DFT results

crystal	symmetry	system	method	remark	E_vac − E_CBM [eV]
ordered Bi2S1.5Te1.5	Cm	(0 1 0) slab, 6.3 Å film	r2SCAN	doubtful: the cell's symmetry or starting geometry may have kept it from a lower structure	4.3